Q: What does GGA-PBEsol give for Sc2InGaO6 (Cm) (+2.4% biaxial strain in the (001) plane)?
A: The distance from gallium to the furthest atom in its first coordination sphere is 2.333 Å and the out-of-plane strain normal to (001) is -2.381 %.

Q: What does GGA-PBEsol give for Ga<sub>3</sub>V<sub>3</sub>N<sub>8</sub> (Pm) (uniaxial strain ε = +3% along [001])?
A: The distance from gallium to the furthest atom in its first coordination sphere is 1.996 Å and the avg. transverse strain ε<sub>T</sub> is -0.945 %.

Q: What does GGA-PBEsol give for La2Ni2GaAs (Imm2) (+1.5% biaxial strain in the (001) plane)?
A: The distance from gallium to the furthest atom in its first coordination sphere is 2.411 Å and the out-of-plane strain normal to (001) is -1.697 %.

Task: estimate the GGA-PBEsol result for β-Ga2O3 (C2/m) (+1.5% biaxial strain in the (001) plane).
Answer: distance from gallium to the furthest atom in its first coordination sphere 2.098 Å and out-of-plane strain normal to (001) -0.916 %

Task: estimate the GGA-PBE result for ordered In<sub>0.25</sub>Ga<sub>0.75</sub>N (Cm) (+1% biaxial strain parallel to (100)).
Answer: distance from gallium to the furthest atom in its first coordination sphere 2.058 Å and out-of-plane strain normal to (100) -0.515 %

Task: estimate the GGA-PBE result for ScGaAlN<sub>3</sub> (Imm2) (+2% biaxial strain parallel to (001)).
Answer: distance from gallium to the furthest atom in its first coordination sphere 2.240 Å and out-of-plane strain normal to (001) -0.775 %

Task: estimate the GGA-PBE result for ordered In<sub>0.5</sub>Ga<sub>0.5</sub>Se<sub>0.5</sub>Te<sub>0.5</sub> (Fmmm) (uniaxial strain ε = +2.4% along [100]).
Answer: distance from gallium to the furthest atom in its first coordination sphere 2.690 Å and avg. transverse strain ε<sub>T</sub> -0.647 %

Task: estimate the r²SCAN result for ordered In<sub>0.2</sub>Ga<sub>0.4</sub>Al<sub>0.4</sub>As (Cm) (+2% biaxial strain parallel to (001)).
Answer: distance from gallium to the furthest atom in its first coordination sphere 2.504 Å and out-of-plane strain normal to (001) -1.490 %